[r2SCAN] Zr6VSb2 (P-62m, #189): atomic volume = 21.9 Å^3/atom
[MACE-MPA-0 (machine-learned potential)] Li4OBr2 (Fmmm): atomic volume = 15.6 Å^3/atom
[PBEsol] InGa4N4Sb (Cm, #8) (remark: doubtful): mean density of states in a window of roughly ±0.4 eV centred on EF = 0.155 states/eV per atom
[PET-OMat-S (machine-learned potential)] La6HfSc2 (Immm, #71): modulus of rigidity (Hill average) = 15.38 GPa, VRH Young's modulus = 39.57 GPa, highest Gamma-point phonon wavenumber of the calculated cell = 145.4 cm-1, energy relative to the composition-weighted average of La2Sc and La2Hf in their Immm forms = -2.820 meV per atom, Poisson's ratio (Voigt–Reuss–Hill average) = 0.287, polycrystalline longitudinal sound velocity = 2.850 km s⁻¹